DFT results

When IrIn2 [I4/mcm] is calculated with SevenNet-0 (machine-learned potential), the elastic constant C44 is 11.52 GPa, the Poisson's ratio (Hill average) is 0.402, the longitudinal speed of sound in a polycrystal is 3.240 km/s, the transverse speed of sound in a polycrystal is 1.309 km/s and the elastic Debye temperature is 160.0 K.